DFT results

Crystal; Symmetry; Functional; Remark; Enthalpy of mixing ΔH_mix from the Pmc21 end members PdPtGe2 and PdPtSi2 [meV atom⁻¹]
PdPtSiGe; Pmc2_1; LDA (VWN); doubtful: it includes the strain energy of another functional's geometry; 5.451